| Formula | Symmetry | Case | Theory | Distance from Os to its nearest atom (at the core) [Å] | Löwdin charge of Os (at the core) [e] | Distance of its best site from the core's centre [Å] | Excess Voronoi volume of its best site in the clean core [%] |
|---|---|---|---|---|---|---|---|
| Ru | P63/mmc, no. 194 | Os substituting for Ru at the basal ⟨a⟩ edge dislocation, dislocation with 1/3⟨11-20⟩ Burgers vector on the (0001) slip plane, line parallel to ⟨1-100⟩, supercell length 9.3 Å per defect along the line | DFT (PBEsol) | 2.55 | 0.23 | 3.9 | 4.0 |